Computed values

thermal ALD of MoSi2 on Si-terminated hexagonal MoSi2(10-11) from Mo(CO)6, then Si2H6 (doses: 10 Pa for 2 s then 100 Pa for 10 s, with 5 s purges) was studied in a mean-field microkinetic model on rev-vdW-DF2 (worse than guessing on published processes) (remark: this model missed its lab check; the model has no sink for the precursor's carbon, so any that stays limits growth; no growth of MoSi2; that may be false, as this functional puts deposition too far uphill), where its net growth per cycle (GPC) of Mo at 100 °C equals 0.00 atoms/nm², its net growth per cycle (GPC) of Si at 100 °C equals 0.00 atoms/nm², its net growth per cycle (GPC) of Mo at 200 °C equals 0.00 atoms/nm², its net growth per cycle (GPC) of Si at 200 °C equals 0.00 atoms/nm², its net growth per cycle (GPC) of Mo at 300 °C equals 0.00 atoms/nm² and its net growth per cycle (GPC) of Si at 300 °C equals 0.00 atoms/nm². the thermal ALD process for Mo5Si3 with Mo(CO)6 as the first precursor and Si2H6 as the second reactant on Si-terminated Mo5Si3(110) (doses: 10 Pa for 2 s then 100 Pa for 10 s, with 5 s purges) was studied in a mean-field microkinetic model on rev-vdW-DF2 (worse than guessing on published processes) (remark: this model missed its lab check; growth from the precursor alone may be false; the model has no sink for the precursor's carbon, so any that stays limits growth; no growth of Mo5Si3, with solid SiC favoured; that may be false, as this functional puts deposition too far uphill), where its net growth per cycle (GPC) of Mo at 100 °C equals 0.00 atoms/nm², its net growth per cycle (GPC) of Si at 100 °C equals 0.00 atoms/nm², its net growth per cycle (GPC) of Mo at 200 °C equals 0.00 atoms/nm² and its net growth per cycle (GPC) of Si at 200 °C equals 0.00 atoms/nm².